calcite-type CrBO3 | DFT-HSE06 | calculated smallest valence-to-conduction band separation at the same k-point 4.61 eV
Al2NaKTe2S2 (C2/c, monoclinic) | DFT-HSE06 | calculated smallest valence-to-conduction band separation at the same k-point 3.04 eV | calculated band gap in the presence of spin-orbit coupling 2.87 eV